Simulation summary

CuAlSeTe (Cc) by GGA-PBEsol -> hole mass (harmonic mean over directions) 0.259 m_e, shear modulus (Hill average) 27.47 GPa, Young's modulus (Hill average) 72.21 GPa, Poisson's ratio (Hill average) 0.314, longitudinal speed of sound in a polycrystal 4.435 km/s, transverse speed of sound in a polycrystal 2.308 km/s